Computed values

At the hybrid DFT (HSE06) level, W5Fe (P4/mmm) shows a heat of formation of 0.14 eV per atom. At the DFT-LDA level, CrCuSi2Te6 (R3) shows a magnetization M of 0.25 Bohr magnetons per atom.